Simulation summary

C₅₀H₅₆F₄N₄S₂ (space group P-1); PBEsol+D3(BJ) (remark: doubtful: it includes the strain energy of another functional's geometry); formation energy per atom -0.08 eV per atom
FeCo₃Pd₄Ni₆ (space group Pm); SevenNet-l3i5 (machine-learned potential); formation energy per atom 0.10 eV per atom
Ti4Ir2Si3Ge (space group Imma); PET-OMat-S (machine-learned potential); formation energy per atom -0.84 eV per atom
NaAlSe2 (space group P-3m1); SevenNet-0+D3(BJ) (machine-learned potential); formation energy per atom -1.03 eV per atom